gas-phase reaction Mo(C2Me2)(CO)5 → Mo(CO)5 + butyne, C2Me2: 2-butyne, butyne: 2-butyne | PBE0-D3(BJ) (remark: this method missed its lab check) | bond dissociation energy at 298 K (as an enthalpy) 107.1 kJ mol⁻¹ | molar reaction entropy Δ_rS_m at 298 K and 1 bar 162 J/(mol K)
(11-25)[1-100] symmetric tilt grain boundary of hcp Ru | DFT-r2SCAN | minimum Ru–Ru separation 2.29 Å
amorphous Ga-Zn oxide (Ga:Zn = 1:2), Zn atom (neighbours O at 1.90, 1.90, 1.98 and 2.22 Å; nearest metal Ga at 2.84 Å; 4.76 Å from the defect) at an O vacancy (charge +1; the missing O was bonded to 1 Ga and 2 Zn; nearest metals Ga at 1.7 Å, Zn at 2.0 Å, Zn at 2.3 Å, Ga at 3.2 Å and Ga at 3.5 Å) | LAK on r2SCAN geometries (remark: a learned potential made the glass; this form is never the stable one in HSE06) | site-projected s spin magnetisation (PAW sphere) 0.004 electrons | spin-up minus spin-down p occupancy of the atom's PAW sphere 0.004 electrons | d contribution to the atomic spin moment inside the PAW sphere 0.004 electrons
aqueous cleavage of the Sn-O bond of Sn(OH)3-OIn(OH)2(H2O) (a cluster model of an oxide of In, Ga, Zn or Sn, such as IGZO or ITO) by F⁻, 3 further explicit waters, etchant at 1 mol/L, a path on which the metal first binds the new group | ωB97M-V/SMD//B3LYP-D4 (remark: this method missed its lab check; the change with temperature is unreliable; the metal has fewer neighbors than in many solids, so may react far more easily than its film; the metal may hold too few waters; ωB97M-V's barriers on metals are below measured ones; forms with a further bridge, which can be much lower, were left out) | effective activation Gibbs energy at 80 °C (maximum rise above the lowest preceding minimum, reactants included) 41.3 kJ mol⁻¹ | log10 of the Eyring rate constant per bond (s⁻¹) at 80 °C and 1 M etchant 6.8
amorphous Si<sub>44</sub>O<sub>66</sub> (SiOₓ, x = 1.5), reaction Si-O + H2O → Si-OH + H-O of one molecule with one Si-O bond, at one 1.63 Å bond picked for a low product, with the attacked Si bonded to 4 O, and the leaving O to 2 Si at an angle of 153° to the bond, with the molecule beside it, before it reacts | r2SCAN+rVV10 (remark: the glass is a bond-switching model) | interatomic distance from the attacked Si center to the leaving-group O 1.62 Å | Si(attacked)–O(molecule) distance 3.35 Å | distance between the O of the molecule and the transferred H 0.97 Å | O(leaving)–H(transferred) distance 2.70 Å
bare TiN(100), surface Ti atom (bonded to 5 N, and to Si of the adsorbate; 0.1 Å below the adsorbate-free surface's top heavy atom) beside reacted Si(nPr)Cl3 (split into C3H7Cl2Si (on Ti) and Cl (on Ti)), coverage 0.86 per nm² | PBEsol ΔSCF on r2SCAN+rVV10 geometries (remark: its lab check passed, but had no case like this; its calibration, in a metal, may not carry over; other products may be lower) | Ti 2p3/2 binding energy (referenced to the Fermi level, calibrated to one measured line) 454.69 eV
tantalum-doped 2H-WS<sub>2</sub> (P63/mmc) at a doping concentration of 2.3×10²¹ cm⁻³ (12.5% of W sites), bulk layered crystal, periodic array of neutral dopants, at the undoped r2SCAN+rVV10 lattice, no spin-orbit coupling | HSE06 on r2SCAN+rVV10 geometries (remark: not checked against measurements) | Fermi energy below the valence band edge for jellium doping of the pure host to the same hole density 0.773 eV
gaseous AlH2Br⁺, doublet, cation of: bromodihydridoaluminium | ωB97X-D3(BJ) | shortest centre–ligand Al–H bond distance 1.544 Å | longest Al–H distance from the central atom to a ligand 1.677 Å | Al-Br internuclear distance 2.248 Å | smallest bromine–aluminum–hydrogen angle 71 ° | widest angle at aluminum between Al–Br and Al–H bonds 146 ° | bond angle ∠(H–Al–H) 143 °
Pt(111) slab, initially bare, with O surface coverage of 30.0 atoms per square nanometre, 0.80 nm² cell | r2SCAN+rVV10 (remark: a rebuilt layer, which a real surface needn't reach; from a provisional projection; r2SCAN+rVV10's magnetism here may be an artefact) | mean ICOHP of the intact Pt–Pt back bonds before modification, for surface Pt bonded to 1 O of the added atoms -1.03 eV | post-modification mean ICOHP of surviving Pt-Pt back bonds at surface Pt bonded to 1 added O -0.95 eV
β-Si<sub>3</sub>N<sub>4</sub>(0001) covered with NH<sub>2</sub> (6.0 nm⁻²) and NH (6.0 nm⁻²), band of the N-H stretch of NH bonded to two Si (the lower in wavenumber of 2 such; one mode per cell) at the reacting site after the step N-H* + Hf(OMe)4 → N-Hf(OMe)3* + MeOH, 1.5 nm² cell | DFT-PBEsol (remark: the product may have lower forms) | average length of the stretching bonds 1.028 Å
CH<sub>3</sub>C* + O* → CH<sub>2</sub>C* + OH* on Ir(111) | r2SCAN+rVV10//rev-vdW-DF2 (remark: the same calculation in rev-vdW-DF2 missed its lab check) | E<sub>act</sub> vs. separately adsorbed reactants 1.70 eV
gaseous Ga(acac)2, name: bis(acetylacetonato)gallium | B2GP-PLYP-D3(BJ)//ωB97X-D3(BJ) (remark: not checked against measurements; spin-contaminated) | vertical electron affinity 0.56 eV
in-plane Te divacancy in free-standing monolayer GaTe | r2SCAN+rVV10 (remark: such values missed their lab check) | (2-/-) defect level above the top of the valence band 1.80 eV | (2-/-) defect level below the bottom of the conduction band 0.04 eV | CTL (-1/-2) w.r.t. vacuum -3.73 eV
Rh (Fm-3m) | RPBE | lattice constant a 3.853 Å [measured: a = 3.804 Å (fcc)]
gaseous Ni(SiHCl2)Cp | ωB97X-D3(BJ) (remark: a ground state's spin is unsure) | permanent dipole moment 1.48 D
amorphous indium gallium oxide with an atomic In:Ga ratio of 1:2, O atom (bonded to 2 In and 1 Ga; to 2 In and 2 Ga without the defect; 3.52 Å from the defect) at an O vacancy holding one H (charge -1; as H on metal; the missing O was bonded to 4 In; nearest metals In at 2.0 Å, In at 2.1 Å, In at 2.2 Å, In at 2.8 Å and Ga at 3.3 Å) | DFT-r2SCAN (remark: such values missed their lab check; a learned potential made the glass; metals trap two of the electrons, and in HSE06 such forms are almost never as stable as charge +1) | C_Q(¹⁷O) 5.01 MHz | quadrupolar asymmetry parameter η<sub>Q</sub> 0.46
interstitial F in a stack of orthorhombic Hf0.5Zr0.5O2 between TiN(111) electrodes, 1.1 Å from the electrode's outer plane at interface 1, 6.3×10¹³ per cm² | LAK (remark: one site in one model; the oxide holds a little charge at the Fermi level; only its sign was checked against measurements) | change in electron barrier height, ΔΦ<sub>B</sub>,n (positive = higher EWF) -0.01 eV
zinc-blende SiGe, Ag<sub>Si</sub>, an ordered alloy, in its lowest form at each charge | DFT-HSE06 (remark: the spin is unsure; not checked against measurements) | relaxation volume (charge state -1, electron reservoir at the VBM) 7.4 Å^3 | V<sub>rel</sub> (q = -1, E<sub>F</sub> = CBM) 10.2 Å^3 | (dE_f/dε_∥)_min over orientations, (001) biaxial strain, tension positive, q = -1, E<sub>F</sub> = E<sub>VBM</sub> -87 meV/% | (dE_f/dε_∥)_max over orientations, (001) biaxial strain, tension positive, q = -1, E<sub>F</sub> = E<sub>VBM</sub> -32 meV/% | strain sensitivity of the defect formation energy under [110] uniaxial tensile stress, signed minimum over orientations (q = -1, Fermi level at VBM) -86 meV/% | upper limit over orientations of the formation energy vs. tensile strain slope, uniaxial stress along [110], charge -1, Fermi energy at the valence band edge 2 meV/%
the gas-phase reaction Ti(NMe2)3(NiPr2) → Ti(NHiPr)(NMe2)3 + propene | transition-state theory on r2SCAN-D4//PBE0-D3(BJ) (remark: not checked against measurements) | log10[k∞(200 °C)/s⁻¹] -16.5 | log10[k∞(300 °C)/s⁻¹] -11.3 | log10[k∞(400 °C)/s⁻¹] -7.6
orthorhombic La-Ni-Sn compound LaNiSn<sub>2</sub> (No. 63), r2SCAN structure, axes a < c < b | DFT-HSE06 | ρλ along the a axis at constant λ 16.8 ×10⁻¹⁶ Ω m² | (ρ₀λ)_b, constant mean free path 22.6 ×10⁻¹⁶ Ω m² | resistivity–mean free path product for transport along c, constant-λ approximation 15.7 ×10⁻¹⁶ Ω m² | ρλ product (constant mean free path, from the direction-averaged conductivity) 17.9 ×10⁻¹⁶ Ω m²
gaseous Sn(tBu)(NMe2), name: (tert-butyl)(dimethylamido)tin | binary-encounter-Bethe (BEB) theory on Hartree-Fock orbitals with an ωB97M-V threshold (remark: not checked against measurements) | Maxwellian-averaged ionization rate coefficient at an electron temperature of 2 eV 1.2e-15 m³/s | Maxwellian-averaged ionization rate coefficient at an electron temperature of 3 eV 7e-15 m³/s | Maxwellian-averaged ionization rate coefficient at an electron temperature of 5 eV 3.7e-14 m³/s | Maxwellian-averaged ionization rate coefficient at an electron temperature of 10 eV 1.7e-13 m³/s
corundum (alumina), P<sub>O</sub>, net spin 1 μB at charge 0 and 0 μB at charge -1 | DFT-r2SCAN | generalized coordinate change ΔQ, charge states 0/-1 1.21 amu^½ Å | largest single-atom relaxation between charge states 0 and -1 0.12 Å
amorphous In-Ga-Zn oxide (In:Ga:Zn = 4:1:1), In atom (neighbours O at 2.07, 2.09, 2.18 and 2.31 Å; H at 1.91 Å; nearest metal In at 3.33 Å; 1.91 Å from the defect) at interstitial H (charge -1; as H on metal; nearest metals In at 1.9 Å, In at 2.0 Å, Ga at 2.8 Å, In at 3.0 Å and In at 3.1 Å) | DFT-r2SCAN (remark: such values missed their lab check, which had only other elements; a learned potential made the glass; usually not the lowest form at this charge) | ¹¹⁵In C_Q 167 MHz | quadrupolar asymmetry parameter η<sub>Q</sub> 0.86
amorphous indium zinc oxide with an atomic In:Zn ratio of 1:3, Zn atom (bonded to 4 O at 1.93 to 2.05 Å), defect-free, quenched sample 4 | r2SCAN with semicore states (remark: such values missed their lab check; a learned potential made the glass) | nuclear quadrupole coupling constant C_Q of ⁶⁷Zn -19.0 MHz